Within LDA (VWN), Ni2AlSb (P4mm) (+3% biaxial strain parallel to (100)) is found to have a density of states N(E) averaged over approximately E_F ± 0.2 eV of 0.392 states/eV per atom and an average electron speed at the Fermi level of 4.967 10⁵ m/s.
Within DFT (PBE), Pt3RuGe2Si2 (Pm) is found to have a density of states N(E) averaged over approximately E_F ± 0.2 eV of 0.219 states/eV per atom.
Ti4NbN5 (C2/m) was studied in DFT (PBEsol), where its density of states N(E) averaged over approximately E_F ± 0.2 eV equals 0.413 states/eV per atom.
MgScPtSi (P63mc) (-4.5% uniaxial strain along [1-100]) was studied in DFT (PBE), where its density of states N(E) averaged over approximately E_F ± 0.2 eV equals 0.417 states/eV per atom.
BaCo2As2 (I4/mmm) (+1.5% biaxial strain parallel to (001)) was studied in DFT (PBE), where its density of states N(E) averaged over approximately E_F ± 0.2 eV equals 0.800 states/eV per atom, its DOS spin polarization near E_F equals 31.03 % and its highest spin moment of any atom equals 0.379 μB.
Within DFT (PBE), PdNiGe2 (P21/m) is found to have a density of states N(E) averaged over approximately E_F ± 0.2 eV of 0.358 states/eV per atom.
Within DFT (PBE), Li2NiAs2 (Cmcm) is found to have a density of states N(E) averaged over approximately E_F ± 0.2 eV of 0.213 states/eV per atom.
MoAsI (P-6m2) was studied in RPBE, where its density of states N(E) averaged over approximately E_F ± 0.2 eV equals 0.956 states/eV per atom.
Within DFT (PBE), MgCuPCl (Pmm2) (+0.75% uniaxial strain along [100]) is found to have a density of states N(E) averaged over approximately E_F ± 0.2 eV of 0.263 states/eV per atom, an average electron speed at the Fermi level of 4.648 10⁵ m/s, an energy relative to the unstrained structure of 0.151 meV per atom and a uniaxial tensile stress (negative in compression) of 0.374 GPa.
LiPtIn2 (Fm-3m) was studied in r2SCAN meta-GGA, where its density of states N(E) averaged over approximately E_F ± 0.2 eV equals 0.230 states/eV per atom and its average electron speed at the Fermi level equals 11.95 10⁵ m/s.
Within r2SCAN meta-GGA, SnGe3 (P3m1) (+1.5% shear strain between [1-100] and [0001]) is found to have a density of states N(E) averaged over approximately E_F ± 0.2 eV of 0.050 states/eV per atom.
CoAu2Cu (C2/m) was studied in DFT (PBE), where its density of states N(E) averaged over approximately E_F ± 0.2 eV equals 0.934 states/eV per atom, its DOS spin polarization near E_F equals -70.38 % and its highest spin moment of any atom equals 1.714 μB.
ordered GaP0.2Sb0.8 (R3m) was studied in PBE+D3 (remark: doubtful), where its density of states N(E) averaged over approximately E_F ± 0.2 eV equals 0.040 states/eV per atom.
Within DFT (PBE), rock-salt InP is found to have a density of states N(E) averaged over approximately E_F ± 0.2 eV of 0.523 states/eV per atom and an average electron speed at the Fermi level of 7.259 10⁵ m/s.
Within PBE+SOC, Lu (P63/mmc) is found to have a density of states N(E) averaged over approximately E_F ± 0.2 eV of 1.729 states/eV per atom and an average electron speed at the Fermi level of 2.823 10⁵ m/s.
Within TPSS, Ta2O4Se (C2/m) (under 6 GPa pressure) is found to have a density of states N(E) averaged over approximately E_F ± 0.2 eV of 0.191 states/eV per atom.
WReSe4 (Cm) (+1.6% biaxial strain parallel to (100)) was studied in PBE+D3(BJ), where its density of states N(E) averaged over approximately E_F ± 0.2 eV equals 0.423 states/eV per atom, its energy relative to the unstrained structure equals 5.306 meV per atom and its ⟨σ_∥⟩ (tension positive) equals 2.544 GPa.
Within DFT (PBE), In2B2P3As (Pm) is found to have a density of states N(E) averaged over approximately E_F ± 0.2 eV of 0.177 states/eV per atom.
Within DFT (PBE), MoVS4 (P-6m2) is found to have a density of states N(E) averaged over approximately E_F ± 0.2 eV of 0.316 states/eV per atom, a DOS spin polarization near E_F of -36.53 % and a highest spin moment of any atom of 0.648 μB.
PdCo2Si6 (P-3m1) was studied in DFT-LDA, where its density of states N(E) averaged over approximately E_F ± 0.2 eV equals 0.250 states/eV per atom.
ReFeB8 (C2/m) was studied in r2SCAN meta-GGA, where its density of states N(E) averaged over approximately E_F ± 0.2 eV equals 0.217 states/eV per atom.
Within LAK, B5N3As2 (Imm2) is found to have a density of states N(E) averaged over approximately E_F ± 0.2 eV of 0.015 states/eV per atom.
C40 TaSi2 (P6422) was studied in DFT (PBEsol), where its density of states N(E) averaged over approximately E_F ± 0.2 eV equals 0.367 states/eV per atom.
1T-VS2 (P-3m1) (on the lattice of VSe2) was studied in PBE+D3(BJ), where its density of states N(E) averaged over approximately E_F ± 0.2 eV equals 0.499 states/eV per atom, its average electron speed at the Fermi level equals 2.559 10⁵ m/s, its DOS spin polarization near E_F equals 8.41 % and its highest spin moment of any atom equals 0.781 μB.
Within r2SCAN meta-GGA, Li2PtGa (F-43m) (+3% biaxial (110) strain at constant perpendicular cell length) is found to have a density of states N(E) averaged over approximately E_F ± 0.2 eV of 0.337 states/eV per atom and an average electron speed at the Fermi level of 8.713 10⁵ m/s.
Within DFT-LDA, HfTi2 (C2/m) is found to have a density of states N(E) averaged over approximately E_F ± 0.2 eV of 1.157 states/eV per atom.
Within DFT-LDA, Ag5InSn2 (Pmm2) (under 1 GPa pressure) is found to have a density of states N(E) averaged over approximately E_F ± 0.2 eV of 0.263 states/eV per atom.
Within optB86b-vdW, YIn2GaN4 (Pmm2) (remark: doubtful) is found to have a density of states N(E) averaged over approximately E_F ± 0.2 eV of 0.067 states/eV per atom.
Ti2HfCN2 (Imm2) was studied in DFT (PBE), where its density of states N(E) averaged over approximately E_F ± 0.2 eV equals 0.362 states/eV per atom.
WP (F-43m) was studied in DFT (PBE), where its density of states N(E) averaged over approximately E_F ± 0.2 eV equals 1.412 states/eV per atom, its average electron speed at the Fermi level equals 3.394 10⁵ m/s and its energy per atom referenced to the WC-type structure equals 996.9 meV per atom.
Within DFT-LDA, Li3Mg (Fm-3m) is found to have a density of states N(E) averaged over approximately E_F ± 0.2 eV of 0.527 states/eV per atom, an average electron speed at the Fermi level of 7.289 10⁵ m/s, a Hill shear modulus of 7.10 GPa, a Young's modulus E in the Hill approximation of 19.15 GPa, an elastic modulus C11 of 23.29 GPa and an elastic modulus C12 of 19.89 GPa.
Ba2TiVS6 (P-3m1) (+1% biaxial strain parallel to (0001)) was studied in DFT (PBE) (remark: doubtful), where its density of states N(E) averaged over approximately E_F ± 0.2 eV equals 0.339 states/eV per atom and its DOS spin polarization near E_F equals 34.53 %.